First-principles data

With B2GP-PLYP-D3(BJ)//ωB97X-D3(BJ), we obtain for the MnO + O⁻ channel of DEA to gaseous MnO2 (remark: not checked against measurements; spin-contaminated) a thermochemical threshold energy at 0 K of 2.93 eV.

With PBE0-D3(BJ)//ωB97X-D3(BJ), we obtain for the gas-phase dissociative ionization e⁻ + Si(SiCl3)Cl → SiCl + SiCl3⁺ + 2 e⁻ (remark: not checked against measurements) a thermochemical threshold energy at 0 K of 10.44 eV.

With PBE0-D3(BJ)//ωB97X-D3(BJ), we obtain for the gas-phase dissociative electron attachment e⁻ + Si(NH2)(OMe)3 → Si(OMe)3⁻ + NH2 (remark: not checked against measurements) a thermochemical threshold energy at 0 K of 3.43 eV.

With r²SCAN-D4//ωB97X-D3(BJ), we obtain for the gas-phase dissociative ionization e⁻ + Mo(NtBu)2Br2 → Mo(NtBu)2Br + Br⁺ + 2 e⁻ (remark: not checked against measurements) a thermochemical threshold energy at 0 K of 15.56 eV.

Calculations on the gas-phase dissociative ionization e⁻ + GaMe(OMe)2 → Ga(OMe)2⁺ + CH3 + 2 e⁻ with CCSD(T)//ωB97X-D3(BJ) (remark: not checked against measurements) yield a thermochemical threshold energy at 0 K of 10.67 eV.

With PBE0-D3(BJ)//ωB97X-D3(BJ), we obtain for the gas-phase ion-pair formation e⁻ + IrCp(CO)(NMe3) → IrCp(CO)⁻ + NMe3⁺ + e⁻ (remark: not checked against measurements) a thermochemical threshold energy at 0 K of 7.67 eV.

Calculations on dissociative ionization of gaseous Ag(NH3) to Ag + NH3⁺ + 2 e⁻ by electron impact with B2GP-PLYP-D3(BJ)//ωB97X-D3(BJ) (remark: not checked against measurements) yield a thermochemical threshold energy at 0 K of 10.28 eV.

Calculations on the gas-phase dissociative ionization e⁻ + InMe(OSiH3) → In(OSiH3)⁺ + CH3 + 2 e⁻ with PBE0-D3(BJ)//ωB97X-D3(BJ) (remark: not checked against measurements) yield a thermochemical threshold energy at 0 K of 9.70 eV.

With PBE0-D3(BJ)//ωB97X-D3(BJ), we obtain for the electron-attachment-induced fragmentation of vapor-phase NbOCl into NbCl⁻ and neutral O (remark: not checked against measurements; a ground state's spin is unsure) a thermochemical threshold energy at 0 K of 6.18 eV.

Calculations on the EI fragmentation GeH + e⁻ → H⁺ + Ge + 2e⁻ in the gas phase with PBE0-D3(BJ)//ωB97X-D3(BJ) (remark: not checked against measurements; an atom's spin-orbit lowering may be too small) yield a thermochemical threshold energy at 0 K of 16.37 eV.

With ωB97M-V//ωB97X-D3(BJ), we obtain for the gas-phase electron-impact dissociative ionization e + (CF3)2CO → CF3CO⁺ + CF3 + 2e (parent molecule: hexafluoroacetone) a thermochemical threshold energy at 0 K of 12.09 eV.

With B2GP-PLYP-D3(BJ)//ωB97X-D3(BJ), we obtain for the gas-phase dissociative ionization e⁻ + NbEtCl4 → NbCl4⁺ + C2H5 + 2 e⁻ (remark: not checked against measurements) a thermochemical threshold energy at 0 K of 9.29 eV.

With PBE0-D3(BJ)//ωB97X-D3(BJ), we obtain for the Si(OH)3 + Cl⁻ channel of DEA to gaseous SiCl(OH)3 (remark: not checked against measurements) a thermochemical threshold energy at 0 K of 1.44 eV.

Calculations on the RhCl + Cl⁺ + 2e⁻ channel in the electron ionization of gas-phase RhCl2 with B2GP-PLYP-D3(BJ)//ωB97X-D3(BJ) (remark: not checked against measurements) yield a thermochemical threshold energy at 0 K of 15.87 eV.

Calculations on the gas-phase electron-impact dissociative ionization e + AlCl(NCO) → AlCl⁺ + NCO + 2e with CCSD(T)//ωB97X-D3(BJ) (remark: not checked against measurements) yield a thermochemical threshold energy at 0 K of 12.38 eV.

With PBE0-D3(BJ)//ωB97X-D3(BJ), we obtain for dissociative attachment of a free electron to an isolated RuF molecule producing Ru and F⁻ (remark: not checked against measurements; includes a large, rough spin-orbit shift; an atom's spin-orbit lowering may be too small) a thermochemical threshold energy at 0 K of 0.98 eV.